DFT results

| compound | space group | theory | remark | result | experiment |
|---|---|---|---|---|---|
| Co2(SO4)2(OH)·H2O | P1 | r²SCAN+U | the magnetic order is undecided | magnetic moment per atom 0.06 μB per atom | - |
| NbTeBr3 | P-1 | HSE06 | - | theoretical Eg 1.73 eV | - |
| Cs2MoO4 | Cmcm | PBE | - | theoretical minimum direct band gap 4.45 eV | - |
| rock-salt RbCl | Fm-3m | G0W0 with spin-orbit coupling | - | theoretical Eg 8.28 eV | band gap = 8.3 eV |